First-principles data

Formula	Space group	Method	Result
Pd2CuAu2	C2/m, No. 12	r²SCAN	elastic constant (C11) 231 GPa; elastic constant (C12) 137 GPa; elastic constant (C13) 138 GPa; elastic constant (C22) 216 GPa; elastic constant (C23) 148 GPa; elastic constant (C33) 214 GPa
Ti2Cu2Zn	Cmmm	r²SCAN	volume 13.8 Å³/atom
Ce2Hf2O5S2	I4/mmm, No. 139	r²SCAN shifted to the HSE06 gap	refractive index at 589 nm (across c) 2.20; refractive index at 589 nm (along c) 2.11
Na2CoGa2O6	C2/m	r²SCAN+U	electron mass (along a) 3.9 m_e; electron mass (along b) 26 m_e
NaSrVO4	P21/c	r²SCAN	formation energy -2.84 eV/atom
BaPu2Cl8	Cm, No. 8	r²SCAN+U	volume 26.4 Å³/atom
Sc4PtC2	Cmcm, No. 63	r²SCAN	bulk modulus 126 GPa
Ca2IrSn2	C2/m	r²SCAN	reflectance (450 nm) 46 %; reflectance (550 nm) 42 %; reflectance (633 nm) 43 %; reflectance (650 nm) 43 %